Computed values

Task: estimate the optB88-vdW result for Ge (germanium).
Answer: D(E) averaged from about 0.4 eV below to about 0.4 eV above E$_{F}$ 0.036 states/eV per atom